Task: estimate the r²SCAN on r²SCAN+rVV10 geometries result for a surface Ru atom (bonded to 9 Ru, and to C of the adsorbate; 1.2 Å below the adsorbate-free surface's top heavy atom) beside intact adsorbed HfCp2Me2 on Ru(0001)-(2×2) with 0.25 ML of O in hcp sites (surface coverage 0.99 nm⁻²) (remark: at best metastable, as a reacted form is lower).
Answer: initial-state Bader charge of Ru (no core hole) 0.12 e and q_Bader(Ru) with the core hole (hole charge included) -0.21 e